| crystal | symmetry | system | functional | remark | result | experiment |
|---|---|---|---|---|---|---|
| NbScMg2O6 | R3 | Hf-on-Nb substitution (Hf_Nb), 1 in 4 | HSE06 | - | computed largest gap near EF 4.821 eV; computed HOMO-LUMO gap 0.309 eV; total magnetization of the cell 1 μB; maximum atom-resolved spin moment 0.266 μB | - |
| Cd3Pb3S5Se | P1 | neutral S vacancy defect (Vac_S) (site 1 of 5), 24-atom cell | r2SCAN | - | computed largest gap near EF 0.666 eV; computed HOMO-LUMO gap 0.346 eV | - |
| Ag2CoAlF7 | Imma | neutral Ag vacancy (4-fold site), 44-atom cell | r2SCAN50 | doubtful | computed largest gap near EF 4.289 eV | - |
| CoB2O4 | C2/c | Ga-on-Co substitution (Ga_Co), 12.5% Ga | HSE06 | not the ground state; doubtful | computed largest gap near EF 1.079 eV | - |
| orthorhombic SiS2 | Ibam | Bi substituting for S, 1 in 32 | r2SCAN+D4 | - | computed largest gap near EF 1.208 eV; computed HOMO-LUMO gap 1.208 eV | - |
| Na2SrSnI6 | R3 | Se substituting for I (site 1 of 2), 1 in 18 | HSE06 | - | computed largest gap near EF 2.620 eV; computed HOMO-LUMO gap 0.775 eV; total magnetization of the cell 1 μB; maximum atom-resolved spin moment 0.204 μB | - |
| InSc5YN7 | R3m | - | HSE06 | - | computed largest gap near EF 1.290 eV; computed HOMO-LUMO gap 1.290 eV | - |
| Mo4S3Se2Te3 | Pm | neutral interstitial O (O_i), 24-atom cell | GW (G0W0@r2SCAN) | - | computed largest gap near EF 1.095 eV; computed HOMO-LUMO gap 1.095 eV | - |
| BiCuBaTe3 | P-1 | - | HSE06 | - | computed largest gap near EF 1.180 eV; computed HOMO-LUMO gap 1.180 eV | - |
| Zn2Cd3MgO6 | Cm | - | RS-DDH | - | computed largest gap near EF 2.185 eV; computed HOMO-LUMO gap 2.185 eV | - |
| CdI2-type NiO2 | - | Sb-on-Ni substitution (Sb_Ni), 1 in 9 | HSE06+D3(BJ) | - | computed largest gap near EF 2.363 eV; computed HOMO-LUMO gap 0.000 eV | - |
| Zn6Mg2S7Se | P3m1 | Te-on-S substitution (Te_S) (site 4 of 7), 1 in 21 | DSH | - | computed largest gap near EF 3.488 eV; computed HOMO-LUMO gap 3.488 eV | - |
| α-P3N5 | C2/c | As-on-P substitution (As_P) (site 1 of 2), 1 in 12 | HSE06 | - | computed largest gap near EF 4.998 eV; computed HOMO-LUMO gap 4.998 eV | P3N5 (amorphous): optical gap 5.1 eV (film, approximate value) |
| Sc4MgCaO8 | R3m | Ti-on-Sc substitution (Ti_Sc) (4-fold site), 1 in 16 | MS1 | - | computed largest gap near EF 3.694 eV; computed HOMO-LUMO gap 0.000 eV | - |
| orthorhombic Bi2SiO5 | Cmc21 | Sb-on-Si substitution (Sb_Si), 1 in 4 | HSE06 | - | computed largest gap near EF 1.702 eV; computed HOMO-LUMO gap 1.275 eV; total magnetization of the cell 1 μB; maximum atom-resolved spin moment 0.193 μB | - |
| Pt3Se4Te2 | - | Bi-on-Pt substitution (Bi_Pt) (next to 3 Se and 3 Te) in a sheet, 1 in 9 | PBEsol | - | computed largest gap near EF 0.592 eV; computed HOMO-LUMO gap 0.079 eV | - |